Calculated properties

| Compound | Symmetry | Method | Remark | Result |
|---|---|---|---|---|
| MnPtS4 | C2/m | r²SCAN | - | mean atomic spin moment of manganese including its induced spin density 2.98 μB |
| CuMnO6Te | Pc | r2SCAN+U | Some of its fitted couplings may be false, so none of these values can be relied on | mean atomic spin moment of copper including its induced spin density 1 μB; mean atomic spin moment of manganese including its induced spin density 3 μB |
| YCoB5O10 | P21/c | r2SCAN+U | - | mean atomic spin moment of cobalt including its induced spin density 3 μB |
| F3V | P2_1/c | r2SCAN+U | - | mean atomic spin moment of vanadium including its induced spin density 2 μB |
| BaCo4P4Sc | P4/mmm | r²SCAN | - | mean atomic spin moment of cobalt including its induced spin density 0.62 μB |
| LiFeCr4O8 | F-43m | r²SCAN | - | mean atomic spin moment of iron including its induced spin density 4.65 μB; mean atomic spin moment of chromium including its induced spin density 2.85 μB |
| C20H14MnO10 | P-1 | r2SCAN+rVV10 | - | mean atomic spin moment of manganese including its induced spin density 5 μB |
| CoGaRhTa | F-43m | r²SCAN | - | mean atomic spin moment of cobalt including its induced spin density 1.99 μB |
| CaMnF5 | C2/c | r2SCAN+U | - | mean atomic spin moment of manganese including its induced spin density 4 μB |
| ZrTi2AuN | P4/mmm | r²SCAN | - | mean atomic spin moment of titanium including its induced spin density 0.63 μB |
| Ac3MnAlS7 | P63 | r²SCAN | - | mean atomic spin moment of manganese including its induced spin density 4.93 μB |
| Li2MnCl5 | Cm | r2SCAN+U | - | mean atomic spin moment of manganese including its induced spin density 4 μB |
| MnMo4 | I4/m | r²SCAN | - | mean atomic spin moment of manganese including its induced spin density 2.81 μB |
| VS | P-6m2 | r²SCAN | With all its spins parallel, the crystal lies 8.7 meV per spin above this order in r2SCAN, which is far less than in the model. So its spins don't follow the model, and none of these values can be relied on | mean atomic spin moment of vanadium including its induced spin density 0.64 μB |
| NiTeV | P-3m1 | r²SCAN | - | mean atomic spin moment of vanadium including its induced spin density 1.46 μB |
| InMnS3Sc | Cmcm | r²SCAN | - | mean atomic spin moment of manganese including its induced spin density 4.86 μB |
| V(CN2)F | Cmcm | r²SCAN | - | mean atomic spin moment of vanadium including its induced spin density 1.91 μB |
| Ni2O8SrV2 | R-3 | r2SCAN+U | - | mean atomic spin moment of nickel including its induced spin density 2 μB |
| CoGa2MnRh2Ti2 | P-4m2 | r²SCAN | - | mean atomic spin moment of manganese including its induced spin density 3.3 μB; mean atomic spin moment of cobalt including its induced spin density 1.63 μB |
| Fr2RbMnO4 | Imm2 | r2SCAN+U | - | mean atomic spin moment of manganese including its induced spin density 2 μB |
| GaTaVO6 | P42nm | r2SCAN+U | - | mean atomic spin moment of vanadium including its induced spin density 1 μB |
| Ca2VH6 | Fm-3m | r²SCAN | - | mean atomic spin moment of vanadium including its induced spin density 3 μB |
| Ni2Se4V | P-42m | r²SCAN | - | mean atomic spin moment of nickel including its induced spin density 1.39 μB |
| CsAgTcF6 | P-31c | r²SCAN | - | mean atomic spin moment of technetium including its induced spin density 3 μB |
| C9H4MnN2O4 | P2_1/c | r2SCAN+rVV10 | - | mean atomic spin moment of manganese including its induced spin density 5 μB |
| CoPt2Ti3 | P4/mmm | r²SCAN | - | mean atomic spin moment of cobalt including its induced spin density 2.15 μB |
| Sr4CrMoO8 | C2/m | r²SCAN | - | mean atomic spin moment of chromium including its induced spin density 2.79 μB; mean atomic spin moment of molybdenum including its induced spin density 0.97 μB |
| HfZrCo2Zn | Imm2 | r²SCAN | - | mean atomic spin moment of cobalt including its induced spin density 0.52 μB |
| CrO8P2Sr | C2/m | r2SCAN+U | - | mean atomic spin moment of chromium including its induced spin density 2 μB |
| CuIrNi2 | P4/mmm | r²SCAN | - | mean atomic spin moment of nickel including its induced spin density 0.59 μB; mean atomic spin moment of iridium including its induced spin density 0.57 μB |
| FeNbO6Ta | P4_2nm | r2SCAN+U | - | mean atomic spin moment of iron including its induced spin density 4 μB |
| BrGdO | P4/nmm | r2SCAN+rVV10 | - | mean atomic spin moment of gadolinium including its induced spin density 7 μB |